PET-OMAD-S+D3(BJ) (machine-learned potential) run on ordered Ge1.5Si1.5N4 in No. 166, neutral Ge antisite on the Si site (GeSi) (6-fold site), vs. pure elements, 28 atoms/cell finished: defect formation energy = 2.56 eV